formula	symmetry	system	theory	result
In3Co3Pd2	P-62m, no. 189	-	PBEsol	E_form 0.06 eV per atom
NaLiSO4	I-4	on the lattice of NaLiSeO4	r2SCAN	calculated minimum direct band gap 6.046 eV